First-principles data

According to r²SCAN+D4, SiI3 (R-3) has a density ρ of 4.00 g cm⁻³ and an energy above the convex hull of competing phases of -18 meV/atom.